Simulation summary

formula	symmetry	case	method	remark	result	observed
CdPtSn₂O₆	Cmmm, No. 65	-	r²SCAN	-	lattice constant a 7.491 Å; length of lattice vector b 10.35 Å; unit cell dimension c 3.247 Å; theoretical density 8.453 g/cm^3; mean nearest-neighbor separation 2.066 Å; shortest Sn–X distance (X in the first shell) 2.074 Å	-
TiNiRu₅	P4/mmm, No. 123	-	PET-OMat-S (machine-learned potential)	-	softest optical mode frequency at q = 0 (negative if unstable) 74.74 cm⁻¹	-
NbMoRhAl5	Pmm2	-	LDA	-	electronic DOS in a window of about ±0.2 eV centered on the Fermi energy 0.562 states/eV per atom	-
KNa₃C₄N₄	Fmm2, No. 42	-	PBEsol	-	cell volume per atom 17.2 Å³ per atom	-
V₄Co₄SiGe₃	P-43m, No. 215	under 8 GPa pressure	PBEsol+DMFT	-	calculated VBM–CBM gap 0.56 eV	-
In2S3	C2/m	-	LDA	-	calculated direct gap E_g,dir 0.893 eV	In2S3 (β, tetragonal, spinel type, I41/amd): smallest direct gap 2.03 eV
AlIn₅As₆	P-31m, No. 162	-	MS1	-	cell volume per atom 22.4 Å³ per atom	-
Li₂SnGeBr₆	R3, No. 146	-	r²SCAN	doubtful: this method may have relaxed the cell to another structure than the given one	static dielectric constant ε_0 9.7	-